{"formula": "Ta2TiSi2C5", "sg": "P3m1", "xc": "OFR2", "density of states within about 0.2 eV of the Fermi level [states/eV per atom]": 0.326}
{"formula": "Ag2AuSb4", "sg": "C2/m", "case": "biaxial ε_∥ = +1%, (001) plane", "xc": "HISS", "density of states within about 0.2 eV of the Fermi level [states/eV per atom]": 0.400}
{"formula": "YFeGa5", "sg": "P4/mmm", "xc": "PBEsol+SOC", "density of states within about 0.2 eV of the Fermi level [states/eV per atom]": 0.435}
{"formula": "Ca2In6SiGe", "sg": "Amm2", "xc": "DFT (PBEsol)", "density of states within about 0.2 eV of the Fermi level [states/eV per atom]": 0.364}
{"formula": "Hg2Mg2S3Te", "sg": "P4mm", "case": "on the lattice of Hg2Cd2S3Te", "xc": "r2SCAN meta-GGA", "density of states within about 0.2 eV of the Fermi level [states/eV per atom]": 0.162}
{"formula": "VIrRhCo", "sg": "Pmmm", "case": "under 4 GPa pressure", "xc": "HSE06 hybrid DFT", "density of states within about 0.2 eV of the Fermi level [states/eV per atom]": 0.336, "mean Fermi velocity [10⁵ m/s]": 5.774}
{"formula": "Ta8Ni", "sg": "I4/mmm", "xc": "AM05", "density of states within about 0.2 eV of the Fermi level [states/eV per atom]": 0.877}
{"formula": "TaNb4N5", "sg": "R-3m", "case": "under 3 GPa pressure", "xc": "r2SCAN meta-GGA", "density of states within about 0.2 eV of the Fermi level [states/eV per atom]": 0.450}
{"formula": "Fe4GaGe3", "sg": "R3", "xc": "r2SCAN meta-GGA", "density of states within about 0.2 eV of the Fermi level [states/eV per atom]": 0.618, "spin polarisation near the Fermi level [%]": -42.80, "largest spin moment on one atom [μB]": 1.934}
{"formula": "YZn2Ga2", "sg": "I4/mmm", "xc": "DFT (PBEsol)", "density of states within about 0.2 eV of the Fermi level [states/eV per atom]": 0.226}
{"formula": "B5N4As", "sg": "Imm2", "xc": "r2SCAN meta-GGA", "density of states within about 0.2 eV of the Fermi level [states/eV per atom]": 0.017}
{"formula": "RhNiCu3Al5", "sg": "P4mm", "xc": "HSE06 hybrid DFT", "density of states within about 0.2 eV of the Fermi level [states/eV per atom]": 0.238}